Within PBEsol+DMFT, Cr4W3V [P4/mmm] is found to have a largest screened d-shell local moment in the paramagnetic phase of 0.163 μB, a largest instantaneous d-shell magnetic moment of 1.891 μB and a mass enhancement m*/m of 1.186.
Within HSE, CdBa [Pmma] is found to have a mean atomic volume of 39 Å³ per atom.
The (010) surface of Sc5SeS5 [P-1] (5.5 Å film) was studied in HSE12s, where its workfunction equals 3.2 eV.
A neutral Cu vacancy in Li5CuO4 [C2/m] (40-atom cell, from the pure elements) was studied in r²SCAN-L (remark: doubtful: it includes the strain energy of another functional's geometry), where its ΔE_f equals 5.2 eV.